Computed values

According to HSE06 on r2SCAN geometries, an O atom (bonded to 2 In and 1 Ga; 3.60 Å from the defect) at interstitial H (charge -1; as H on metal; nearest metals Zn at 1.7 Å, In at 2.1 Å, Zn at 2.9 Å, Ga at 3.0 Å and In at 3.2 Å) in am-InGaZnO4 (remark: such values missed their lab check; a learned potential made the glass; usually not the lowest form at this charge; includes a lasting rearrangement of the glass) has a quadrupole coupling C_Q of ¹⁷O of 4.78 MHz.